Simulation summary

r²SCAN run on low-density non-crystalline InGaZnO4 (mass density 4.75 g/cm³), O atom (bonded to 1 In, 1 Ga and 1 Zn; to 2 Ga and 1 Zn without the defect; 2.97 Å from the defect) at interstitial H (charge -1; as a hydroxyl; nearest metals Ga at 2.4 Å, Zn at 2.6 Å, In at 2.6 Å, Ga at 3.0 Å and Ga at 3.1 Å) (remark: not checked against measurements; a learned potential made the glass; metals trap two of the electrons, and in HSE06 such forms are almost never as stable as charge +1; includes a lasting rearrangement of the glass; without the cell's charged background, about 0.2 eV higher per unit of positive charge; with the core hole its sign may differ) finished: O 1s BE shift (initial state only) vs. mean O BE of the defect-free film = -0.48 eV, O 1s binding energy shift in the initial-state approximation, relative to the same atom without the defect = -0.63 eV
r2SCAN+rVV10 run on bare (110) face of molybdenum, inhibitor layer of benzaldehyde (bound by benzaldehyde → C7H5O* + ½ H2), 1.54 nm² supercell, coverage of 0.7 molecules/nm² finished: mean O–Mo bond distance between adsorbate and surface = 1.98 Å, mean C–Mo bond distance between adsorbate and surface = 2.38 Å, mean Bader charge of the largest adsorbed fragment of a molecule = -1.94 e, Δμz of the cell relative to the uninhibited surface, with z along the outward normal and positive meaning positive end outward = 0.25 e Å
LAK on r2SCAN geometries run on amorphous Ga2O3, O atom (bonded to 3 Ga; 3.61 Å from the defect) at interstitial H (charge -1; as a hydroxyl; nearest metals Ga at 2.5 Å, Ga at 2.6 Å, Ga at 2.6 Å, Ga at 2.7 Å and Ga at 3.0 Å) (remark: such values missed their lab check; a learned potential made the glass; metals trap two of the electrons, and in HSE06 such forms are almost never as stable as charge +1) finished: ¹⁷O quadrupolar coupling constant C_Q = 4.01 MHz
transition-state theory on PBE0-D3(BJ) run on gas-phase reaction GeH3(NHMe) → GeH2 + MeNH2 (remark: not checked against measurements) finished: log10[k∞(200 °C)/s⁻¹] = -10.8, log10[k∞(300 °C)/s⁻¹] = -6.6, log10[k∞(400 °C)/s⁻¹] = -3.7
r2SCAN+rVV10 run on scandium-doped wurtzite GaN (41.7% of cation sites) with dopants only in alternate basal planes, Ga28Sc20N48 cell at its equilibrium lattice parameters finished: effective coordination number around Sc = 4.0, mean bond length at Sc sites = 2.058 Å, effective coordination number around Ga = 4.0, mean bond length at Ga sites = 1.978 Å, effective coordination number around N = 3.9, mean bond length at N sites = 2.007 Å
rev-vdW-DF2 run on atomic N adsorbate/Rh(211) system finished: Bader charge on the adsorbate (net) = -0.70 e, work function change upon adsorption at one adsorbate per 1.07 nm² = 0.11 eV, highest harmonic wavenumber of the adsorbate = 511 1/cm
r²SCAN run on diamond cubic Si, substitutional erbium, q = +1, with off-site relaxation of the erbium atom (remark: rough, as its electronic state depends on the k-points) finished: d(Er–Si) for the 2 closest Si neighboring Er or its starting site = 2.66 Å, d(Er–Si) for the 3rd–4th closest Si atoms among the neighbours of Er and of its original site = 2.82 Å
r2SCAN-D4//ωB97X-D3(BJ) run on gas-phase dissociative ionization e⁻ + YH(vinyl)2 → Y(vinyl)2⁺ + H + 2 e⁻ (remark: not checked against measurements) finished: 0 K thermochemical threshold energy = 8.28 eV
rev-vdW-DF2//r2SCAN+rVV10 run on methylated amorphous SiO2 as a model for SiOCH, with 2.8 Si–CH3 nm⁻² and 1.4 OH nm⁻², reaction [C2H3O2]* + Ru(PhEt)(Et-chd) → [C2H3O2]Ru(PhEt)* + Et-chd (Ru(PhEt)(Et-chd) = (1-ethyl-1,4-cyclohexadiene)(ethylbenzene)ruthenium) at a full inhibitor layer of acetic acid (bound by AcOH + OH* → C2H3O2* + H2O; 0.7 per nm²), slab cell with a surface area of 1.45 nm² (remark: not checked against measurements; one patch of a glass that a learned potential made; the slab may have a lower form) finished: overall reaction energy, separated reactants to separated products = 2.93 eV
HSE06 (partly with r2SCAN force constants) + T-matrix and Boltzmann transport run on zinc-blende GeSi, vanadium at the silicon position, modeled as ordered, net defect charge -1 e, 2S = 2, defects at 1 × 10²⁶ m⁻³, scattering by free carriers omitted (remark: the same calculation in r2SCAN missed its lab check on dopants that give free carriers; leaves out scattering by the defect's spin or reorientation; from a small supercell, whose images affect the defect strongly; the real, disordered material conducts heat much less well) finished: relative lowering of the 300 K lattice thermal conductivity = 62 %, Δ(1/κ) at room temperature = 12 m K/kW
r2SCAN+rVV10 run on a free-standing (111) film of 8 cation layers cut from cubic (Fm-3m) HfO2, bare, held to its symmetry (remark: not checked against measurements; keeps its phase only while its symmetry is held) finished: surface stress along the 7.13 Å cell edge (tensile positive) = 6.43 N/m, in-plane surface stress normal to the 7.13 Å lattice vector (positive = tensile) = 6.42 N/m, absolute off-diagonal component of the surface stress tensor, with one axis along the 7.13 Å cell edge = 0.01 N/m
transition-state theory on rev-vdW-DF2//r2SCAN+rVV10 run on bare (110) face of tungsten, reaction HfCp(NMe2)3 → C11H22HfN3* + H* (by C-H scission; HfCp(NMe2)3 = (cyclopentadienyl)tris(dimethylamido)hafnium) at a full inhibitor layer of trimethylamine (bound by NMe3 → C3H8N* + ½ H2; 3.4 per nm²), surface cell area 1.48 nm², p = 10 Pa (remark: not checked against measurements; the inhibitors move aside, over an unknown barrier; with estimated vibrations) finished: Ea(from adsorbed state, 250 °C) in the Arrhenius rate law = 1.53 eV, log10 of the rate constant from the adsorbed state in s⁻¹ at 250 °C = -6.5, base-10 logarithm of the reactive sticking coefficient, 250 °C = -20.7
RPBE run on asymmetric 48.2° grain boundary (5 -7 1)/(-1 -1 1) (Σ15) in fluorite CoSi2 (remark: not checked against measurements) finished: EGB = 0.93 J/m2
r²SCAN run on amorphous mixed oxide of indium, gallium and zinc in the atomic proportions 2:1:1, O atom (bonded to 1 In, 1 Ga and 2 Zn; to 1 In, 1 Ga and 1 Zn without the defect; 3.39 Å from the defect) at interstitial H (charge -1; as a hydroxyl; nearest metals Ga at 2.3 Å, Zn at 2.5 Å, In at 2.7 Å, In at 2.8 Å and Zn at 2.8 Å) (remark: such values missed their lab check; a learned potential made the glass; it may ionize in a larger cell; metals trap two of the electrons, and in HSE06 such forms are almost never as stable as charge +1; includes a lasting rearrangement of the glass) finished: ¹⁷O quadrupolar coupling constant C_Q = 3.28 MHz, electric-field-gradient (EFG) asymmetry η = 0.34
a collision-limit estimate on PBE0-D3(BJ) run on the gas-phase reaction Ru(MeCp)(dmpd) → Ru(MeCp) + dmpd, dmpd: 2,4-dimethylpentadienyl (remark: not checked against measurements) finished: upper-bound log10 k(p→∞) at 200 °C, with k in s⁻¹ = -33.3, upper-bound log10 k(p→∞) at 300 °C, with k in s⁻¹ = -23.8, upper-bound log10 k(p→∞) at 400 °C, with k in s⁻¹ = -17.1
scalar-relativistic Hartree-Fock run on neon–sulfur neutral-atom pair in isolation, CM-frame energies, classical scattering off the repulsive wall of the lowest electronic state found (remark: not checked against measurements) finished: transport cross section at 100 eV = 2.23 Å², transport cross section at 300 eV = 1.30 Å², transport cross section at 1000 eV = 0.576 Å², transport cross section at 3000 eV = 0.228 Å²
CCSD(T)//ωB97X-D3(BJ) run on gas-phase reaction RuO4 + Si(OH)(NH2)3 → RuO3(OSi(NH2)3)(OH), second reactant: a molecular model of a silanol on nitride; surface modeled: silicon nitride (remark: not checked against measurements; its basis overbinds saddles with such heavy atoms, so the barrier is probably too low) finished: enthalpy barrier at 298 K with respect to the free reactants on the singlet potential energy surface = 106.4 kJ mol⁻¹
RPBE-D3//r2SCAN+rVV10 run on H2O bound to hydroxylated α-Al2O3(0001), areal density of bridging OH 15.3/nm², molecular adsorption, coverage 0.73 nm⁻² (remark: not checked against measurements) finished: Ead (negative values indicate attraction to the surface) = -0.60 eV
r²SCAN run on CuAu-ordered GaAlAs2 [P-4m2, tetragonal], zirconium at the gallium position, alloy with ordered site occupancies finished: Bader charge on Zr for defect charge state q = +1 = 1.80 e, Bader charge on Zr for defect charge state q = 0 = 1.61 e
CCSD(T)//ωB97X-D3(BJ) run on gas-phase reaction e + Y(OH)3 → OH⁺ + Y(OH)2 + 2e (remark: not checked against measurements) finished: 0 K thermochemical threshold energy = 18.27 eV
LDA run on Pca2₁ Hf0.5Zr0.5O2 with 12.5% Lu on cation sites, compensated by vacancies on 3.12% of O sites, zero stress, one Hf14Zr14Lu4O62 SQS supercell, coherent switching, oxygen moving across the cation planes, Pbcm pathway (remark: not checked against measurements) finished: ferroelectric switching barrier = 167.8 meV per formula unit, energy of the polarization-reversed state with respect to the starting state, for a fixed dopant arrangement = 13.5 meV per formula unit, ferroelectric polarization Ps along c, half of the total reversal 2P_s = 72.3 μC cm⁻²
HISS run on N_O in amorphous In-Zn oxide (In:Zn = 1:2), on a fourfold-coordinated O site with Zn (2.02, 2.04 Å) and In (2.09, 2.16 Å) neighbors in the defect-free host (remark: a learned potential made the glass; not checked against measurements, and a related check on crystals missed; one site in one model) finished: ΔE_rxn of O vacancy filling (½N2 reference, charge 0 → -1, EF = EC, negative when favored) = 0.62 eV, ΔE_rxn of O vacancy filling (½N2 reference, charge +2 → -1, EF = EC, negative when favored) = 0.58 eV
B2GP-PLYP-D3(BJ)//ωB97X-D3(BJ) run on gas-phase dissociative electron attachment e⁻ + InMe3(OMe2) → InMe2(OMe2)⁻ (as loosely held pieces) + CH3 (remark: not checked against measurements) finished: 0 K thermochemical threshold energy = 1.76 eV
r2SCAN + Landauer transport run on Σ3 (112) symmetric tilt grain boundary about the [1-10] axis in CsCl-type RuAl, with Cu substituting for Al, segregant areal density 4.59 nm^-2 (remark: this method missed its lab check on pure metals' clean boundaries; a lower, rearranged form isn't counted; may not be converged) finished: solute-induced increase in specific grain boundary resistance = 0.352 fΩ m², specific resistance = 1.01 fΩ m², R̄ = 57.9 %, G/A (Landauer) = 0.5750 ×10¹⁵ S/m²
r2SCAN+rVV10 run on hydroxylated wurtzite ZnO(0001), with 5.6 bridging OH per nm², after replacing 5.5 OH per nm² by F, 1.08 nm² cell (remark: the polar slab has an unscreened field) finished: shift of the vacuum level from the unmodified surface, relative to the potential deep in the slab = 2.59 eV
RPBE//r2SCAN+rVV10 run on bare (0001) face of ruthenium, reaction C6H6 → C6H5* + H* (by C-H scission), slab cell with a surface area of 1.01 nm² (remark: not checked against measurements) finished: reaction energy to the adsorbed products, relative to the separated reactants = -0.18 eV
r2SCAN+rVV10 run on unsupported (001) nanosheet comprising 3 cationic layers of orthorhombic Pca21-ZrO2, c-axis polarization, 27 Å² cell, 2 H2O added to each surface, 1 H⁺ relocated from the positively poled to the negatively poled surface (remark: not checked against measurements) finished: surface energy σ (mean of both faces, relative to the crystal and free H2O at 0 K) = -0.2 J/m2, E − E_ref (ref.: bulk monoclinic P21/c with isolated H2O at 0 K) = -72.4 meV per cation, relative energy of the parent bulk polymorph, referenced to bulk monoclinic P21/c = 34.8 meV per cation
r²SCAN run on wurtzite Al0.75Sc0.25N with Zn on 2.08% of the cation sites and Hf on 2.08% of the cation sites, stress-free, one quasi-random Al34Sc12HfZnN48 cell (remark: not checked against measurements) finished: a = 3.235 Å, lattice constant c = 5.028 Å
RPBE//r2SCAN+rVV10 run on β-ZrF4(100) with one added ZrF4 unit, reaction Zr(PMe3)2* + 4 F* → ZrF4(PMe3)2(g) at the added Zr atom (originally bonded to 6 F), 1.54 nm² cell (remark: not checked against measurements; a state may be metastable) finished: desorption energy of the volatile etch product = 0.14 eV
HSE run on rutile SnO2, interstitial hydrogen atom, most stable configuration on the diffusion path (remark: not checked against measurements) finished: relaxation volume for q = +1, EF at the VBM = 2.1 Å3, relaxation volume ΔV_rel of the +1 charge state, Fermi energy at the conduction band edge = 10.9 Å3
CCSD(T)//ωB97X-D3(BJ) run on polar dissociation of an isolated TaOBr molecule to TaBr⁺ and O⁻ by electron impact (remark: not checked against measurements; a ground state's spin is unsure) finished: 0 K thermochemical threshold energy = 13.99 eV
rev-vdW-DF2//r2SCAN+rVV10 run on NiCl2(10-14), ligand transfer Cl* + Si(CH3)3(NMe2) → NMe2* + SiCl(CH3)3, which hands NMe2 to a top Ni atom (originally bonded to 5 Cl), 1.44 nm² cell (remark: r2SCAN+rVV10 missed its lab check on barriers; its electronic state is in doubt) finished: activation energy from the adsorbed state = 1.61 eV, energy of the transition state relative to the isolated reactants = 0.55 eV, activation energy of the reverse reaction, measured from the adsorbed products = 0.48 eV